When Si on Ga's site with added H near the interface of amorphous SiO2 on β-Ga2O3(-201) (2.5 Å inside β-phase Ga2O3 from interface #1) is calculated with HSE06 (remark: one site in one model; shallow levels aren't counted; its depth differs with its charge), the stable charge across the gap of β-Ga2O3 is 2 e.